DFT results

Formula; Space group; Case; Method; Remark; Specific surface energy [J m⁻²]
Au3Ag8; No. 12; (100) facet, 8.7 Å slab; r2SCAN+SOC; doubtful: it includes the strain energy of another functional's geometry; 1.12
Cd4HgO5; No. 87; (001) facet, 4.7 Å slab; DFT-PBEsol; -; 0.65
LaY4Al2; No. 166; (11-20) facet, 8.0 Å slab; DFT (LDA); doubtful: it includes the strain energy of another functional's geometry; 1.19
Nb7Mo; I4/mmm; (100) surface, 11.5 Å film; optB88-vdW; doubtful: it includes the strain energy of another functional's geometry; 2.36
Ti3CoS6; No. 148; (11-20) facet, 11.5 Å slab; DFT-PBEsol; -; 0.80
VInF3; No. 12; (010) facet, 8.0 Å slab; r2SCAN+D3(BJ)-ATM; doubtful: it includes the strain energy of another functional's geometry; 0.51
Hf4BiAsP2; No. 187; (11-20) facet, 3.7 Å slab; DFT-r2SCAN; -; 1.13
HfTaVC2; No. 160; (11-20) facet, 9.3 Å slab; DFT-HSE06; doubtful: it includes the strain energy of another functional's geometry; 3.20
PbSnTe2; R3m; (11-20) surface, 6.6 Å film; DFT-PBEsol; -; 0.33
InAl3PAs3; No. 160; (11-20) facet, 10.1 Å slab; HISS; doubtful: it includes the strain energy of another functional's geometry; 0.86
Ni2CuIn; I4/mmm; (100) surface, 3.8 Å film; DFT-PBEsol; -; 1.66
Sc4FeGa3; No. 123; (110) facet, 4.5 Å slab; DFT-PBEsol; -; 1.40
TiTa2NbMo4; No. 166; (11-20) facet, 11.3 Å slab; r2SCAN+SOC; doubtful: it includes the strain energy of another functional's geometry; 2.67
Tl2PtCl4Br2; No. 139; (101) facet, 5.7 Å slab; HISS; doubtful: it includes the strain energy of another functional's geometry; 0.04
BeCd2SeTe2; Imm2; (010) surface, 6.4 Å film; DFT-PBEsol; -; 0.37
KRh2As2; No. 139; (100) facet, 7.9 Å slab; r2SCAN+SOC; doubtful: it includes the strain energy of another functional's geometry; 1.01